Task: estimate the SCAN result for AlGaAs2 [P4/mmm].
Answer: D(E) averaged from about 0.4 eV below to about 0.4 eV above EF 0.422 states/eV per atom and excess enthalpy over a mechanical mixture of Fm-3m AlAs and Fm-3m GaAs 1.062 meV atom⁻¹

Task: estimate the DFT-PBE result for rhombohedral GaFe3O6 [R3].
Answer: D(E) averaged from about 0.4 eV below to about 0.4 eV above EF 0.600 states/eV per atom, degree of spin polarisation around EF -68.35 % and largest local magnetic moment (spin contribution) 3.750 μB